1. splitting of chemisorbed SiHF₂ into adsorbed SiF₂ and a hydrogen adatom on Si-terminated NiSi₂(111): optB88-vdW//rev-vdW-DF2 (remark: not checked against measurements) reaction energy for separately adsorbed reactants and products 0.24 eV
2. near-interface N dangling bond back-bonded to three Ga for SiO₂ on polar GaN faces, distance from interface 2 1.1 Å, within GaN, (0001̄) N-face in contact with SiO₂: TASK (remark: one site in one model; the same calculation in HSE06 failed its lab check on Si and SiC) 0/-1 CTL relative to the GaN VBM 1.08 eV
3. gas-phase reaction SnCl3(NiPr2) → SnHCl3 + iPrN=CMe2: transition-state theory on ωB97M(2)//PBE0-D3(BJ) (remark: not checked against measurements) lg(k∞/s⁻¹) at T = 200 °C -10.7, lg(k∞/s⁻¹) at T = 300 °C -6.5, lg(k∞/s⁻¹) at T = 400 °C -3.6
4. wurtzite GaN [P63mc], As on N's site, charge +1, spin 1/2, about C1 symmetry, nucleus: As with 4 Ga at 2.28 to 2.36 Å, part of the defect and with the most spin: r2SCAN on HSE06 geometries (remark: the isotropic part lacks core polarization; in a test radical the isotropic part was over 25% off the all-electron value) A_iso(⁷⁵As) -3.67 MHz, ⁷⁵As anisotropic hyperfine constant b (A∥ = a + 2b) 138 MHz
5. the reaction Hf(N(CH3)2)(NH3)* → Hf(HN(CH3)2)(NH2)* on Hf/N-terminated HfN(100): optB88-vdW//rev-vdW-DF2 (remark: this method puts whole depositions too far uphill; the program warned about an electronic state) reaction energy for separately adsorbed reactants and products -0.09 eV
6. H/Si(001)-(2×1) (fully covered apart from the reacting sites), band of the wag of H bonded to B and Si (mixed with the motion of the slab's own bonds; twist of BH2 bonded to two Si; one mode per cell) at the reacting site after the step B2H6(g) → BH3* + BH3(g) (at the two atoms of one dimer (bare Si and bare Si)), A_cell = 2.4 nm²: r2SCAN+rVV10 (remark: not checked against measurements; this method's intensities are noisy on Si and Ge, and weak ones by twofold or more; the product may have lower forms; less sure, as it couples to atoms that were held) absolute IR intensity A per cell (E-field perpendicular to the surface) 0.0 km/mol
7. Σ37 (743)[-111] symmetric tilt grain boundary in CsCl-type IrAl: r2SCAN + Landauer transport (remark: this method missed its lab check on pure metals' clean boundaries; may depend on the cell's size; may not be converged) RA product 7.02 fΩ m², electron reflection coefficient R (mean) 68.6 %, Landauer conductance divided by cross-sectional area 0.09776 ×10¹⁵ S/m²
8. InN (indium mononitride) [P6₃mc], prismatic SF lying in the (112̄0) plane, one half-crystal displaced by 1/2[11̄01] relative to the other: LDA on r2SCAN geometries (remark: not checked against measurements) planar fault energy 675 mJ/m²
9. bare Ru(0001), one impact of a neutral 15 eV Ar atom, incident along the normal, aimed at a point 0.1 Å from the highest Ru atom, on a line that passes 0.10 Å from Ru at the top and 1.48 Å from Ru 2.0 Å below the top, slab at 0 K, at the moment of the greatest force on the projectile: r2SCAN+rVV10 on r2SCAN geometries (remark: not checked against measurements; one trajectory, not a mean) system potential energy measured from that of the unperturbed target and the free projectile 11.24 eV
10. beta-trisilicon tetranitride [P6₃/m], P_{Si}, defect charge +1, conc. 1E20 cm-3, w/o free-carrier scattering, directional avg.: r2SCAN + T-matrix and Boltzmann transport (remark: this method missed its lab check on dopants that give free carriers; the defect's scattering is probably a little low; this method makes the pure crystal's conductivity far too high) defect contribution to the thermal resistivity at 300 K 0.43 m K/kW
11. Si dangling bond bonded to two C atoms and one N atom near the interface between nitrided SiO2 and 4H-SiC(11-20), 0.6 Å into the 4H-SiC from interface 1, total charge 0, reaction: Si• + H2O → Si-OH + H: r2SCAN+rVV10 + transition-state theory with a kT/h prefactor (remark: one path at one site in one model; an end point may not be fully relaxed; more than one step, with one saddle converged; not checked against measurements) log10 of the ZPE-corrected forward rate constant in s⁻¹ at 125 °C 4.8, log10 of the ZPE-corrected forward rate constant in s⁻¹ at 400 °C 8.3
12. fifth transition state in the aqueous cleavage of the Si-N bond of Si(NH2)3-NHSiF3 (a cluster model of silicon nitride) by water (helped by H3PO4), 3 further explicit waters, etchant at 1 mol/L, associative path; at this point: H transfer: B3LYP-D4/C-PCM d(Si–N) for the bond to the leaving group 2.032 Å, modulus of the imaginary frequency ωi 933 cm^-1
13. reaction of adsorbed cyclo[CH(O)CH₂CH₂CHCHCH] with adsorbed O to adsorbed cyclo[CH(O)CH₂CHCHCHCH] and OH on Mo(110): harmonic transition-state theory on optB88-vdW//rev-vdW-DF2 (remark: the same calculation in rev-vdW-DF2 missed its lab check on barriers) log10 of the forward rate coefficient in s⁻¹ per surface site at 200 °C, for unit coverages of the reactants -2.0, log10 of the forward rate coefficient in s⁻¹ per surface site at 300 °C, for unit coverages of the reactants 0.6, log10 of the forward rate coefficient in s⁻¹ per surface site at 400 °C, for unit coverages of the reactants 2.4, 300 °C reverse rate constant per site at unit coverages, log10(k/s⁻¹) 5.4
14. amorphous SiO₂ slab bearing 4.1 OH per square nanometer of surface, band of the antisymmetric Si-O stretch of O bonded to two Si (one mode per cell) at the reacting site before the step O-H* + O-SiCl3* → (O)2SiCl2* + HCl (earlier: SiCl4 binds at O-H and loses Cl as HCl), A_cell = 1.5 nm²: r2SCAN+rVV10 (remark: not checked against measurements; one small patch, and a learned potential made the glass) absolute IR intensity A per cell (E-field perpendicular to the surface) 200 km/mol
15. melt-quenched amorphous InGaZnO₄ (quench rate 270 K/ps), O atom (bonded to 2 In and 1 Zn; 3.21 Å from the defect) at an O vacancy (charge +2; the missing O was bonded to 2 In and 1 Ga; nearest metals Ga at 2.1 Å, In at 2.4 Å, In at 2.8 Å, Ga at 3.5 Å and In at 3.8 Å): r2SCAN (remark: such values missed their lab check; a learned potential made the glass; includes a lasting rearrangement of the glass; the sign means little, as η is near 1) ¹⁷O NMR quadrupolar coupling parameter C_Q 5.53 MHz, electric field gradient asymmetry parameter 0.94
16. amorphous HfO2 with 6.7 OH per nm², reaction OH* + AcOH → OAc* + H2O (AcOH = acetic acid), 1.19 nm² cell, gas at 10 Pa: transition-state theory on r2SCAN+rVV10 (remark: this method missed its lab check on sticking probabilities; one patch of a glass that a learned potential made; with estimated vibrations) Arrhenius activation energy of the reaction from the adsorbed state at 250 °C 0.17 eV, base-10 logarithm of the Arrhenius A factor for reaction from the adsorbed precursor state in s⁻¹ at 250 °C 13.1, log10 k_fwd (k_fwd in s⁻¹, adsorbed reactant) at 250 °C 11.5, lg(k_rev/s⁻¹), T = 250 °C 12.9, log10 γ (γ = reaction probability per collision) at 250 °C 0.0